PBE0-D3(BJ)/SMD//B3LYP-D4 run on aqueous Ga-N scission with HCl as the etching species (Ga(OH)F(H2O)-NHGa(OH)2(H2O) cluster for GaN), extra explicit H2O: 3, etchant: 1 mol/L, preassociated, pathway: metal binds incoming ligand first (remark: this method missed its lab check; includes the metal's uptake of water; the metal may hold too few waters; forms with a further bridge, which can be much lower, were left out) finished: Gibbs energy of the reactant complex relative to the separated reactants (25 °C) = -26.1 kJ/mol, Gibbs energy of the first transition state relative to the separated reactants (Ga-Cl forms, 25 °C) = -11.5 kJ/mol, Gibbs energy of the intermediate relative to the separated reactants (with the bond whole and a new group other than water on the metal, 25 °C) = -48.3 kJ/mol, Gibbs energy of the second transition state relative to the separated reactants (Ga-N breaks, 25 °C) = 12.0 kJ/mol, Gibbs energy of the product complex relative to the separated reactants (25 °C) = -59.9 kJ/mol
LAK on r2SCAN geometries run on Hf-doped GaN (P63mc, 6.25% of Ga sites substituted, 2.7×10²¹ cm⁻³), periodic neutral impurities, r2SCAN lattice of the undoped host, spin-orbit coupling neglected (remark: the same calculation in HSE06 missed its lab check) finished: optical effective mass along c (undoped host with as many electrons in rigid bands) = 0.583 m_e, optical effective mass perpendicular to c (undoped host with as many electrons in rigid bands) = 0.649 m_e
RPBE//rev-vdW-DF2 run on adsorbed Al(CH3)2Cl on NiAl(110) (mixed Al/Ni termination, CH3 precoverage 7.5 nm⁻²), surface cell area 0.94 nm² (remark: the same calculation in rev-vdW-DF2 missed its lab check on clean surfaces; an adsorbed state may be short-lived; the layer has a lower arrangement that the search missed; it binds differently on the clean surface) finished: change in adsorption energy from the clean surface (positive if weaker) = 0.51 eV
r2SCAN ΔSCF on HSE06 geometries run on HfO2/SiO2 on Si(001), Hf atom (bonded to 6 O at 1.95 to 2.47 Å; 2.5 Å from the defect's centre; 0.6 Å into the amorphous HfO2 from the SiO2/HfO2 interface nearest the channel's upper face) at an O vacancy (charge 0; 1.6 Å into the amorphous HfO2 from the SiO2/HfO2 interface nearest the channel's upper face) in a stack (remark: atoms' shifts narrowly missed their lab check; one small model of the interface; atoms move off their sites; the defect has rebonded away from its first site; a final state kept from drawing electrons into an empty level; the frozen core made Hf's shifts 21% too large in test molecules) finished: core-level Hf 4f binding-energy shift (relative to the mean line inside the amorphous HfO2 without the defect) = -0.38 eV
PBEsol on r2SCAN geometries run on ZrC (zirconium monocarbide) (Fm-3m), Sb diffusion via vacancies, substituting for Zr, as a complex with a vacant Zr site (remark: not checked against measurements) finished: solute-vacancy binding energy (positive if they attract) = 3.21 eV
r2SCAN on r2SCAN+rVV10 geometries run on bare (0001) surface of α-Al2O3, C atom (bonded to 3 H and C; C-C 1.54 Å) of intact adsorbed Ta(NtBu)(NEt2)3, at a coverage of 0.73/nm² (remark: partly dissociated, with a bond stretched by over 18%) finished: Bader charge of C (ground state) = -0.07 e, Bader charge of C (with the core hole, counting its charge) = -1.15 e, adsorbate's gain of Bader electrons with the core hole (which overstates the charge transfer) = 0.13
r²SCAN run on cubic calcium fluoride, Cr at an interstitial site (remark: a lower state may be missing) finished: local moment on the Cr atom (charge -3, in its PAW sphere) = 3.70 μB, local moment on the Cr atom (charge -4, in its PAW sphere) = 3.68 μB
B3LYP-D4/C-PCM with no outer waters run on aqueous [Au(C2O4)2]⁻ ion, square planar, singlet, ligand bound by 4 carboxyl O; ligand, in any protonation state: oxalate finished: zero-point energy = 140.6 kJ/mol, coordination number of Au = 4
HISS run on Sn on Ga's site with added H near the interface of amorphous Al2O3 on β-Ga2O3(-201), 7.0 Å into β-Ga2O3 from interface 1 (remark: one site in one model; its depth differs with its charge; not checked against measurements) finished: binding energy (positive if bound) relative to a free H atom (Fermi level at the VBM of β-Ga2O3) = 5.47 eV, binding energy (positive if bound) relative to a free H atom (Fermi level at mid-gap of β-Ga2O3) = 2.79 eV, binding energy (positive if bound) relative to a free H atom (Fermi level at the CBM of β-Ga2O3) = 0.12 eV
r2SCAN+rVV10 run on a single Au adatom on Ta(100) finished: distance to the nearest Ta atom (at its lowest site) = 2.83 Å, height above the clean surface's outermost atom (at its lowest site) = 1.75 Å, Bader charge (at its lowest site) = -0.94 e, magnitude of its Hirshfeld spin moment (at its lowest site) = 0.00 μB
HSE06 run on vacant O site with 2 fluorine atoms introduced, located close to where amorphous Al2O3 meets the (001) face of bixbyite In2O3, within non-crystalline Al2O3, 1.2 Å from interface no. 1 (remark: one site in one model; a lower structure may be missing; not checked against measurements) finished: binding energy (positive if bound) relative to 2 separate atoms of interstitial F 5.2 Å into the amorphous Al2O3 (Fermi level at the VBM of bixbyite In2O3) = 1.73 eV
r²SCAN run on amorphous Ga2O3, O atom (bonded to 3 Ga; 3.19 Å from the defect) at interstitial H (charge +1; as a hydroxyl; nearest metals Ga at 2.5 Å, Ga at 2.5 Å, Ga at 2.6 Å, Ga at 2.8 Å and Ga at 2.8 Å) (remark: such values missed their lab check; a learned potential made the glass) finished: quadrupole coupling C_Q of ¹⁷O = 4.22 MHz, field-gradient asymmetry η = 0.66
r2SCAN+rVV10 run on clean germanium (100) surface with p(2×2) dimer buckling, band of the N-C stretch of CH3 bonded to N (mixed with the N-C stretch of CH2 bonded to C and N; rock of CH3 bonded to C; the highest in wavenumber of 3 such; one mode per cell) at the reacting site after the step Hf(NEtMe)4 → Hf(NEtMe)3* + NEtMe*, cell area 1.3 nm² (remark: not checked against measurements; the product may have lower forms) finished: infrared intensity (per cell, field normal to the surface) = 0.1 km/mol
r²SCAN run on indium zinc oxide (amorphous, 1 In per 5 Zn), In atom (neighbours O at 2.02, 2.08, 2.20, 2.24, 2.26 and 2.49 Å; nearest metal Zn at 2.85 Å; 2.74 Å from the defect) at interstitial H (charge +1; as a hydroxyl; nearest metals Zn at 2.4 Å, Zn at 2.4 Å, Zn at 2.6 Å, Zn at 2.6 Å and In at 2.7 Å) (remark: such values missed their lab check, which had only other elements; a learned potential made the glass) finished: quadrupole coupling C_Q of ¹¹⁵In = -339 MHz, field-gradient asymmetry η = 0.79
r2SCAN molecular dynamics run on H-passivated Si(100) (2×1), one H per dimer atom, after 6.8 per nm² of H-to-Cl exchange, one impact of a neutral 25 eV Ar atom, incident along the surface normal, on a trajectory passing 1.95 Å from the Cl atom 1.9 Å above the top and 1.23 Å from the Si atom 2.5 Å below the top, substrate at 0 K (remark: one trajectory, not a mean) finished: kinetic energy of the atoms that stay (at the run's end, after 700 fs) = 4.67 eV, gain in potential energy (at the run's end, after 700 fs) = 7.76 eV, energy carried off by the damping that stands for the surrounding solid (at the run's end, after 700 fs) = 11.59 eV
r2SCAN+rVV10 run on a shorted capacitor of polar (Pca21) HfO2 (001) between Ti-ended TiC(111) electrodes, 8 cation planes thick, rock-salt TiC strained to fit the film, abrupt single-domain model, polarization counted from cubic fluorite (remark: not checked against measurements; the film became distorted at an interface) finished: out-of-plane electric field in the film (negative if it opposes the polarization) = -3.0 MV/cm
HSE06 ΔSCF on r2SCAN geometries run on indium gallium oxide (amorphous, 2 In per 1 Ga), O atom (neighbours Ga at 1.99 Å (which has 6 O), In at 2.22 Å (4 O), In at 2.23 Å (6 O), In at 2.36 Å (4 O); 2.64 Å from the defect) at interstitial H (charge -1; as H on metal; nearest metals In at 1.8 Å, In at 2.0 Å, Ga at 2.4 Å, Ga at 3.3 Å and Ga at 3.6 Å) (remark: not checked against measurements; a learned potential made the glass; usually not the lowest form at this charge; without the cell's charged background, about 0.2 eV higher per unit of positive charge) finished: core-level O 1s binding-energy shift (relative to its element's mean in the defect-free film) = -0.78 eV
r2SCAN+rVV10 run on one S atom on free-standing graphene with a trivacancy, at the penetration transition state (remark: bonds of the sheet break open; the top is a crossing of two spin states, not a saddle) finished: net spin moment = 2 μB
HSE06 on r2SCAN geometries run on InGaZnO4 with an amorphous structure, O atom (bonded to 3 In and 1 Zn; 3.81 Å from the defect) at an O vacancy holding one H (charge -1; as H on metal; the missing O was bonded to 1 In, 1 Ga and 1 Zn; nearest metals Zn at 1.7 Å, In at 1.9 Å, Ga at 2.3 Å, Ga at 2.6 Å and Ga at 3.1 Å) (remark: such values missed their lab check; a learned potential made the glass; it may ionize in a larger cell; metals trap two of the electrons, and in HSE06 such forms are almost never as stable as charge +1) finished: quadrupole coupling C_Q of ¹⁷O = -3.21 MHz
r2SCAN+rVV10 run on zincblende ZnS(110) surface with one H2S adsorbed per surface Zn atom and 1/3 of the molecules dissociated to SH + H, band of the S-H stretch of hydrogen-bonded SH2 bonded to Zn (one mode per cell) at the reacting site before the step S-H* + SiMe3(NMe2) → S-SiMe3* + HNMe2, cell area 1.2 nm² (remark: rough for a hydrogen-bonded group) finished: anharmonic wavenumber (Morse estimate) = 2059 cm-1
LAK on r2SCAN geometries run on indium gallium oxide (amorphous, 1 In per 5 Ga), O atom (bonded to 2 Ga; 3.11 Å from the defect) at interstitial H (charge -1; as a hydroxyl; nearest metals Ga at 2.6 Å, In at 2.7 Å, Ga at 2.8 Å, Ga at 3.1 Å and Ga at 3.2 Å) (remark: such values missed their lab check; a learned potential made the glass; metals trap two of the electrons, and in HSE06 such forms are almost never as stable as charge +1; includes a lasting rearrangement of the glass) finished: quadrupole coupling C_Q of ¹⁷O = -6.88 MHz
HSE06-D3(BJ)//r2SCAN+rVV10 run on clean (110) surface of GaP, reaction Mg(C5H5)2(g) → MgC5H5* + C5H5* (dissociative adsorption; MgC5H5 goes to the Ga atom and C5H5 to the P atom) at two top atoms that face each other across a trough (bare Ga and bare P), 1.25 nm² surface cell (remark: r2SCAN+rVV10 missed its lab check on barriers; the saddle covers only part of the step) finished: activation barrier (from the adsorbed state) = 0.94 eV, transition-state energy (relative to the separated reactants) = -0.39 eV, reverse barrier (from the adsorbed state) = 0.35 eV, overall barrier (largest rise from any state to a later one) = 0.94 eV
RPBE//rev-vdW-DF2 run on acac adlayer on Al/Ru-terminated RuAl(110), 1.77 nm² cell, acac: acetylacetonate (remark: not checked against measurements; the surface itself rearranges; a forced packing, past saturation) finished: mean formation energy per adsorbate (4.5 per nm², against CH4(g), H2O(g) and H2(g)) = 8.00 eV
LAK on r2SCAN geometries run on indium zinc oxide (amorphous, 1 In per 3 Zn), Zn atom (bonded to 4 O; 3.88 Å from the defect) at interstitial H (charge +1; as a hydroxyl; nearest metals Zn at 2.4 Å, Zn at 2.4 Å, Zn at 2.5 Å, Zn at 2.5 Å and In at 3.0 Å) (remark: such values missed their lab check; a learned potential made the glass; includes a lasting rearrangement of the glass) finished: quadrupole coupling C_Q of ⁶⁷Zn = -19.6 MHz